crystal, symmetry, system, functional, mean atomic volume [Å³ per atom]
SnPb2S2Se, "Imm2, no. 44", [100] axis strained uniaxially by +1%, PBEsol, 25.9
Sc2B2SbP3, Fmm2, -, PET-OMat-S (machine-learned potential), 18.7